First-principles data

We ran r²SCAN+rVV10 on a (110) slab of BeCd$_3$S$_4$ (Pmn2$_1$) and found that its specific surface energy is 0.58 J m⁻².